| crystal | case | theory | remark | result |
|---|---|---|---|---|
| adsorbed AlH(CH3)2 on Al/Ni-terminated NiAl(110) | - | detailed balance with unit sticking on rev-vdW-DF2 | this method missed its lab check on binding energies | log10 of the desorption rate constant in s⁻¹ (200 °C) -1.3; log10 of the desorption rate constant in s⁻¹ (300 °C) 1.8; log10 of the desorption rate constant in s⁻¹ (400 °C) 4.0 |
| aqueous cleavage of the Si-C bond of Si(OH)3-C≡CH (a cluster model of a low-k film, as made or after a plasma) by OH⁻ | 3 further explicit waters, etchant at 1 mol/L, associative path | PBE0-D3(BJ)/SMD//B3LYP-D4 | this method missed its lab check | Gibbs energy barrier at 25 °C (largest rise from the reactants or any minimum reached first) 64.0 kJ/mol; log10 of the Eyring rate per bond in s⁻¹ (25 °C, 1 mol/L of etchant) 1.6 |
| a free-standing (100) film of 6 cation layers cut from θ (C2/m) Al2O3 | indexed on a 11.8 × 2.9 × 5.6 Å cell, at +2% biaxial strain, bare | r2SCAN+rVV10 | not checked against measurements | in-plane stress along the cell's 2.96 Å edge (of the equally strained bulk crystal, positive if tensile) 6.90 GPa; in-plane stress perpendicular to the cell's 2.96 Å edge (of the equally strained bulk crystal, positive if tensile) 5.90 GPa; in-plane shear stress magnitude along the cell's 2.96 Å edge (of the equally strained bulk crystal) 0.00 GPa; surface stress along the cell's 2.96 Å edge (positive if tensile) 4.18 N/m; surface stress perpendicular to the cell's 2.96 Å edge (positive if tensile) 2.51 N/m; magnitude of the shear surface stress along the cell's 2.96 Å edge 0.00 N/m |
| P21/c-phase HfO2 doped with lanthanum (6.25% of cations), with oxygen vacancies on 1.56% of oxygen sites for charge compensation and on another 3.12% without compensation | stress-free, one quasi-random Hf30La2O61 cell | HSE | not checked against measurements | calculated band gap (counting any defect levels) 1.36 eV |